HSE06 hybrid DFT run on In2Ga2AsSb3 (P-4m2) finished: average volume per atom = 30.3 A^3/atom
vdW-DF-cx run on In2Se5 (I4/m) finished: directionally averaged hole effective mass (harmonic mean) = 0.458 mₑ
r2SCAN meta-GGA run on t-hafnium oxide, at 5 GPa (remark: without LO-TO splitting) finished: highest phonon wavenumber at q = 0 (without LO–TO splitting) = 702 cm-1; vs expt.: HfO2 (monoclinic, P21/c) at ambient pressure: highest zone-centre phonon 774 cm⁻¹ (highest Raman-active mode, Raman spectroscopy)
r2SCAN meta-GGA run on indium tungsten oxide In6WO12 (R-3) finished: lattice parameter a = 9.518 Å, unit-cell parameter c = 8.950 Å, crystallographic density Dx = 7.554 g/cc, mean distance to the closest neighbouring atom = 2.020 Å, shortest bond length from In to its first coordination sphere = 2.074 Å, longest In–neighbour distance in the first coordination sphere = 2.292 Å; vs expt.: a = 9.494, c = 8.952 Å
HISS run on inverse Heusler Mn2RuSn (F-43m), -1% biaxial strain in the (111) plane finished: theoretical electronic band gap = 0.00 eV
DFT-LDA run on Ba3HfZrTiO9 (P3m1) finished: average high-frequency dielectric constant = 5.363, orientationally averaged refractive index in the long-wavelength limit = 2.316, birefringence (ne − no) = -0.005
DFT (PBEsol) run on Ca4AsSe2Cl (I4/mmm) finished: elastic stiffness c44 = 24.12 GPa, Poisson's ratio (Hill) = 0.226, polycrystalline longitudinal sound velocity = 4.970 km s⁻¹, transverse wave speed cT in a polycrystalline solid = 2.959 km s⁻¹, elastic-constant Debye temperature TD = 332.8 K
DFT-LDA run on silver mercury gallium sulfide AgHg2GaS4 (I-42m) finished: compression modulus = 71 GPa
PET-MAD-S 1.6 (machine-learned potential) run on magnesium silver bromide MgAgBr3 (R-3) finished: average volume per atom = 27.5 A^3/atom
HSE06 hybrid DFT run on VAuAl intermetallic (P63/mmc) (remark: not the ground state) finished: compression modulus = 125 GPa
HSE06 hybrid DFT run on Mg2AuZn3 intermetallic (R-3m) finished: formation energy per atom = -0.29 eV atom⁻¹
optB86b-vdW run on YSc2GaN4 (Cmmm), -1.6% biaxial strain in the (001) plane finished: theoretical electronic band gap = 0.39 eV
r2SCAN meta-GGA run on Ga5As3Sb2 (Imm2) (remark: without LO-TO splitting) finished: highest phonon wavenumber at q = 0 (without LO–TO splitting) = 260 cm-1
DFT (PBEsol) run on L21 VFe2Ga finished: formation energy per atom = -0.38 eV atom⁻¹
optB86b-vdW run on scandium aluminum gallium silicide Sc6AlGaSi4 (C2/m) (remark: doubtful: it includes the strain energy of another functional's geometry) finished: mixing energy relative to Sc3AlSi2 and Sc3GaSi2 in the Immm structure = -0.054 meV/atom
HSE06 hybrid DFT run on Na2PbOTe (P4/mmm) finished: theoretical direct gap Eg,dir = 0.466 eV, median optical transition energy E_med = 2.913 eV
DFT (PBEsol) run on Ag3Pt intermetallic (I4/mmm) finished: average DOS within approximately ±0.2 eV of the Fermi level = 0.300 states/eV per atom, average Fermi velocity = 8.963 10⁵ m/s, arithmetic mean of the Voigt and Reuss shear moduli = 43.57 GPa, VRH-averaged elastic modulus E = 119.4 GPa, elastic stiffness c11 = 188.6 GPa, elastic stiffness c12 = 130.2 GPa
SCAN run on Rb2Li2SiO4 (C2/m) finished: directionally averaged hole effective mass (harmonic mean) = 2.057 mₑ
DD-PBE0 run on silver thallium bismuth chloride Ag2TlBiCl6 (R3), +3% biaxial strain in the (0001) plane, other dimensions held finished: theoretical direct gap Eg,dir = 5.035 eV
PET-OMAD-S (machine-learned potential) run on calcium tantalum phosphide CaTaP2 (R-3m) finished: formation energy per atom = -0.97 eV atom⁻¹
BEEF-vdW run on PbSnSeS (Pmm2) finished: average volume per atom = 28.8 A^3/atom
PET-OMAD-S+D3(BJ) (machine-learned potential) run on gamma-GaSe (R3m), +1.5% shear strain between [11-20] and [1-100] finished: elastic strain energy = 0.544 meV/atom, σ_shear = 0.517 GPa
r2SCAN meta-GGA run on Rb2Na2MgZn3P4 (Fmm2) (remark: doubtful) finished: static k value = 13.9
DFT-LDA run on Au2AgPdIn2 intermetallic (P-4m2) finished: average DOS within approximately ±0.2 eV of the Fermi level = 0.398 states/eV per atom